DFT results

Formula, Case, Theory, Remark, per-cell infrared absorption intensity summed over x and y in the surface plane [km/mol]
hydroxylated (101) face of α-cristobalite SiO2 with 4.9 OH nm⁻² present as single silanols, "band of the O-H stretch of hydrogen-bonded OH bonded to Hf and Si (one mode per cell) at the reacting site before the step O-HfCl3* + H2Se → O-HfCl2(SeH)* + HCl (earlier: HfCl4 binds at O-H and loses Cl as HCl), 1.6 nm² cell", GGA-PBEsol, "not checked against measurements; rough, from few k-points", 920